rhombohedral AlVO₃ in R-3, (0001) surface, 18.2 Å film
functional: DFT (PBEsol)
mean NN distance: 1.874 Å
separation of the film's two opposite outermost atomic planes: 16.80 Å
minimum interatomic distance: 1.805 Å

orthorhombic ordered W₀.₇₅Mo₀.₂₅Si₂ in Cmmm, (0 1 0) surface, 11.7 Å film
functional: r2SCAN meta-GGA
mean NN distance: 2.544 Å
separation of the film's two opposite outermost atomic planes: 10.22 Å
minimum interatomic distance: 2.493 Å